{"formula": "β-Ga2O3", "sg": "C2/m", "case": "Be on Ga's site next to Li on Ga's site, charge 0, spin 1/2, on the Ga site with 4 O at a mean 1.84 Å and the Ga site with 4 O at a mean 1.84 Å, about C1 symmetry, nucleus: O with 1 Be at 1.65 Å and 2 Ga at 1.86 to 2.06 Å, 2.32 Å from the atom with the most spin", "xc": "HSE06", "principal ¹⁷O hyperfine value (smallest in size) [MHz]": -13.6, "principal ¹⁷O hyperfine value (middle in size) [MHz]": -14.6, "principal ¹⁷O hyperfine value (largest in size) [MHz]": -174, "core-polarization part of the isotropic ¹⁷O hyperfine coupling [MHz]": 45.7}
{"formula": "amorphous mixed oxide of indium, gallium and zinc in the atomic proportions 1:3:6", "case": "Ga atom (bonded to 4 O; 3.32 Å from the defect) at an O vacancy holding one H (charge -1; as H on metal; the missing O was bonded to 1 Ga and 3 Zn; nearest metals Zn at 1.5 Å, Ga at 1.7 Å, Zn at 2.0 Å, Zn at 2.3 Å and Ga at 3.4 Å)", "xc": "r²SCAN", "remark": "not checked against measurements; a learned potential made the glass; metals trap two of the electrons, and in HSE06 such forms are almost never as stable as charge +1; without the cell's charged background, about 0.2 eV higher per unit of positive charge; with the core hole its sign may differ", "initial-state Ga 1s binding-energy shift (relative to its element's mean in the defect-free film) [eV]": -0.25, "initial-state Ga 1s binding-energy shift (relative to the same atom without the defect) [eV]": -0.05}
{"formula": "the reaction Al(EtCp)(CH3)* → Al(CH3)* + (EtCp)* on Al-terminated Ni2Al3(10-11)", "xc": "r2SCAN+rVV10//rev-vdW-DF2", "remark": "this method puts whole depositions too far uphill; an adsorbate's ring lies on the surface, and has nearly left its metal", "reaction energy (each species adsorbed separately) [eV]": -1.00}
{"formula": "triclinic Ge₄SeS₃", "sg": "P1̄", "case": "Cu in an interstitial position, alloy with an ordered atomic arrangement", "xc": "DD-RSH-CAM", "distance from the Cu atom to its nearest neighbour, S (charge +1) [Å]": 2.34, "distance from the Cu atom to its nearest neighbour, S (charge -1) [Å]": 2.33}
{"formula": "4H-silicon carbide", "sg": "P6₃mc", "case": "Cl atom occupying a C lattice site complexed with a Si antisite on the C site, 4H polytype, charge +3, on the C site with 4 Si at 1.89 Å, atom: Cl with 4 Si at 2.24 to 2.38 Å, part of the defect", "xc": "PBEsol ΔSCF on r2SCAN geometries", "remark": "such values missed their lab check, which had only other elements", "core-level Cl 2p binding-energy shift (relative to Cl on C's site at charge +3) [eV]": -0.13}
{"formula": "initially clean W(110) with 10.6 H atoms added per nm²", "case": "recoil ejection of W from the surface, one trajectory following a 11.64 eV push of W directly away from the surface along its normal, 10 W-W and 3 W-H bonds holding it, 1.06 Å beneath the uppermost atom, 0.85 nm² cell at 0 K", "xc": "r2SCAN molecular dynamics", "magnetic moment within the W's atomic spheres (at 161.51 fs) [μB]": 4.38, "magnetic moment within the W's atomic spheres (at 208.18 fs) [μB]": 4.49, "magnetic moment within the W's atomic spheres (at 261.05 fs) [μB]": 4.54}
{"formula": "acetic acid (HAc) on a bare (100)-oriented ZrN substrate", "case": "coverage 0.73 per nm², reacted: split into C2H3O2 (on Zr) and H (on Zr), 1 O-H bond opened", "xc": "vdW-DF2", "remark": "the same calculation in r2SCAN+rVV10 missed its lab check; other products may be lower", "reactive adsorption energy from the gas (negative if exothermic) [eV]": -3.50}
{"formula": "clean (101̄0) surface of GaN", "case": "F atom (in F5W; bonded to W; F-W 1.83 Å; one of 3 alike) of the adsorbed product of the step WF6 → WF5* + F*, 1.01 nm⁻² coverage", "xc": "HSE06 ΔSCF on r2SCAN+rVV10 geometries", "remark": "its lab check passed, but had no case like this; the product may have lower forms; less sure, as electrons probably drifted into a level that the hole pulls down", "core-level F 1s binding energy (from the vacuum level of the adsorbate-free surface, calibrated to one measured line) [eV]": 690.50}
{"formula": "alpha-quartz silica", "sg": "P3₂21", "case": "Ga atom occupying a Si lattice site complexed with Li in an interstitial position, charge +1, spin 1/2, about C1 symmetry, nucleus: Li with 4 O at 1.93 to 2.00 Å, 1 Si at 2.59 Å and 1 Ga at 2.63 Å, part of the defect, 3.97 Å from the atom with the most spin", "xc": "HSE06", "remark": "HSE06, which gave the structure, may spread the hole too far", "isotropic ⁷Li hyperfine coupling a [MHz]": -0.23, "axial ⁷Li hyperfine coupling b (A∥ = a + 2b) [MHz]": 0.40, "quadrupole coupling eQVzz/h of ⁷Li [MHz]": -0.10, "net spin on the atom (in its Voronoi cell) [electrons]": 0.000}
{"formula": "glassy HfF₄", "case": "reaction Hf* + 4 F* + 3 HNMe2(g) → Hf vacancy + HfF(NMe2)3(g) + 3 HF(g) at a top Hf atom (originally bonded to 6 F), surface unit cell of 1.39 nm²", "xc": "HSE06-D3(BJ)//r2SCAN+rVV10", "remark": "r2SCAN+rVV10 missed its lab check on which materials etch; one site of one small amorphous model", "overall reaction energy per atom removed [eV]": 5.99}
{"formula": "amorphous mixed oxide of indium, gallium and zinc in the atomic proportions 5:1:6", "case": "O atom (bonded to 3 In; to 2 In and 1 Zn without the defect; 3.91 Å from the defect) at interstitial H (charge +1; as a hydroxyl; nearest metals Zn at 2.4 Å, Zn at 2.4 Å, In at 2.6 Å, Ga at 2.7 Å and In at 2.9 Å)", "xc": "HSE06 on r2SCAN geometries", "remark": "such values missed their lab check; a learned potential made the glass; the sign means little, as η is near 1", "quadrupole coupling C_Q of ¹⁷O [MHz]": 2.70}
{"formula": "(001)-oriented polar orthorhombic Hf₀.₅Zr₀.₅O₂ (space group Pca2_1) between short-circuited oxygen-terminated RuO₂(100) electrodes", "case": "8 cation planes thick, ordered alloy, rutile RuO2 strained to fit the film, abrupt single-domain model, polarization counted from cubic fluorite, with 1/2 O removed and 1/2 F added for each outermost cation at its top interface, polarized away from the top interface", "xc": "PBEsol on r2SCAN+rVV10 geometries", "remark": "not checked against measurements; an energy is sensitive to spin; the reference film became distorted at an interface; includes any change in the interface's reconstruction", "energy change from the stoichiometric interface (relative to O2 and F2 at 0 K, uncorrected) [eV per O replaced]": -1.56}
{"formula": "the gas-phase dissociation Mg(EtCp)(OH) → Mg(EtCp) + OH", "xc": "B2GP-PLYP-D3(BJ)//ωB97X-D3(BJ)", "remark": "not checked against measurements", "bond dissociation energy at 0 K [eV]": 4.65}
{"formula": "cubic yttrium oxide", "sg": "Ia3̄", "case": "Zr atom occupying an Y lattice site complexed with an O monovacancy, charge 0, spin 1/2, on the Y site with 6 O at a mean 2.28 Å, about C1 symmetry, nucleus: Zr with 5 O at 2.08 to 2.32 Å, part of the defect and with the most spin", "xc": "PBEsol on HSE06 geometries", "quadrupole coupling eQVzz/h of ⁹¹Zr [MHz]": -58.5, "net spin on the atom (in its Voronoi cell) [electrons]": 0.168}
{"formula": "cubic scandium oxide", "case": "Sc monovacancy complexed with H in an interstitial position, charge 0, on the Sc site with 6 O at 2.08 to 2.16 Å, atom: O with 3 Sc at 2.01 to 2.04 Å, 2.4 Å from the defect", "xc": "HSE06 ΔSCF on r2SCAN geometries", "remark": "such values missed their lab check", "core-level O 1s binding-energy shift (relative to the perfect crystal) [eV]": -0.80}
{"formula": "rhombohedral lanthanum aluminate", "case": "Si atom occupying an Al lattice site complexed with H in an interstitial position, charge 0, atom: Al with 1 H at 1.82 Å and 6 O at 1.86 to 2.34 Å, 1.8 Å from the defect", "xc": "r²SCAN", "Bader charge of Al (ground state) [e]": 2.51, "change in the Bader charge of Al (from the perfect crystal) [e]": -0.01}